Calculated properties

ZrNiGe in P63mc, (11-20) surface, 8.1 Å film
functional: DFT (LDA)
electron work function: 4.12 eV

(11-20)-oriented rhombohedral FeCo4Ni3 surface in R3m, #160, 4.9 Å thick
functional: DFT-PBEsol
electron work function: 4.49 eV

(10-10)-oriented rhombohedral TaMo7 surface in R-3m, #166, 3.9 Å thick
functional: DFT-r2SCAN
electron work function: 4.09 eV

La4PdZn in P4/mcc, (101) surface, 4.7 Å film
functional: DFT-r2SCAN
electron work function: 2.80 eV

(110)-oriented tetragonal AuZn2Ga surface in P4/mmm, #123, 7.4 Å thick
functional: DFT-r2SCAN
remark: doubtful
electron work function: 4.46 eV

(10-11)-oriented rhombohedral Fe4Ni surface in R-3m, #166, 4.2 Å thick
functional: DFT-PBEsol
electron work function: 4.46 eV

CrB, (100) film, about 9 Å thick
functional: OFR2
electron work function: 4.50 eV

(100)-oriented triclinic CuClI surface in P-1, #2, 16.2 Å thick
functional: r²SCAN+D4+SOC
electron work function: 6.13 eV

Ti4In in Immm, (010) surface, 5.8 Å film
functional: DFT-PBEsol
electron work function: 3.85 eV

(110)-oriented cubic YRhPdZn surface in F-43m, #216, 4.5 Å thick
functional: DFT-PBEsol
electron work function: 3.44 eV

(10-10)-oriented trigonal Zr3RuZn2 surface in P-3m1, #164, 15.9 Å thick
functional: DFT-HSE06
remark: doubtful
electron work function: 3.90 eV

(100)-oriented orthorhombic Cu2InSn surface in Pmmn, #59, 8.1 Å thick
functional: DFT-PBEsol
electron work function: 4.49 eV

In2Sb4Se4Te5, substitutional Ge impurity at the Sb site (GeSb) (site 3 of 4) in a sheet, x_Ge = 25%
functional: r²SCAN+SOC
electron work function: 5.24 eV

(111)-oriented cubic Ir3Rh surface in Pm-3m, #221, 4.4 Å thick
functional: DFT (LDA)
electron work function: 5.64 eV

(001)-oriented tetragonal Ta2Pt surface in I4/mmm, #139, 12.7 Å thick
functional: DFT-PBEsol
electron work function: 5.13 eV

(010)-oriented orthorhombic Ta5Pt surface in Cmmm, #65, 13.5 Å thick
functional: r²SCAN+D3(BJ)-ATM
electron work function: 4.65 eV